Calculated properties

Mg2Zn2SSe3 in Pmm2, orthorhombic by PBEsol+D3(BJ) => ΔEf -0.91 eV atom⁻¹
Ba2ZrSnO6 in I4/m by r²SCAN+rVV10 => ΔEf -3.14 eV atom⁻¹
GaWCN in P3m1, trigonal by HSE06 (remark: doubtful: it includes the strain energy of another functional's geometry) => ΔEf 0.22 eV atom⁻¹
Zn5S4Te in R3m, rhombohedral by WC => ΔEf -0.66 eV atom⁻¹
BiSbO4 in Cm, monoclinic by MACE-MPA-0 (machine-learned potential) => ΔEf -1.45 eV atom⁻¹
BaCaF4 in I41/amd, tetragonal by LDA => ΔEf -4.41 eV atom⁻¹
La4Ti2MgZnN2 in I4/mmm, tetragonal by PBEsol => ΔEf -0.68 eV atom⁻¹
Y4ZnSi3 in P4/mmm, tetragonal by mBEEF (remark: doubtful: it includes the strain energy of another functional's geometry) => ΔEf -0.43 eV atom⁻¹